r²SCAN run on yttrium hafnate pyrochlore finished: distance between the nearest hafnium and oxygen atoms = 2.07 Å, distance between the nearest yttrium and oxygen atoms = 2.26 Å
r²SCAN+rVV10 run on hexagonal barium dibromide finished: distance between the nearest barium and bromine atoms = 3.20 Å
r²SCAN+U run on Mg2Ni3O8 (space group C2/m) finished: distance between the nearest nickel and oxygen atoms = 1.83 Å, distance between the nearest magnesium and oxygen atoms = 2.02 Å
r²SCAN run on BaAl2(P2O7)2 (space group P-1) finished: distance between the nearest phosphorus and oxygen atoms = 1.49 Å, distance between the nearest aluminum and oxygen atoms = 1.86 Å, distance between the nearest barium and oxygen atoms = 2.75 Å
r²SCAN run on half-Heusler MnPdTe finished: distance between the nearest manganese and palladium atoms = 2.74 Å, distance between the nearest palladium and tellurium atoms = 2.74 Å
r²SCAN+U run on triclinic FeO7P2Zn (space group P-1) finished: distance between the nearest phosphorus and oxygen atoms = 1.51 Å, distance between the nearest iron and oxygen atoms = 1.97 Å, distance between the nearest zinc and oxygen atoms = 1.99 Å
r²SCAN run on monoclinic BaIn2O4 (space group P2_1/m) finished: distance between the nearest indium and oxygen atoms = 2.15 Å, distance between the nearest barium and oxygen atoms = 2.68 Å
r²SCAN+rVV10 run on tetragonal CuInMn2Se4 (space group I-42m) finished: distance between the nearest copper and selenium atoms = 2.41 Å, distance between the nearest manganese and selenium atoms = 2.51 Å, distance between the nearest indium and selenium atoms = 2.60 Å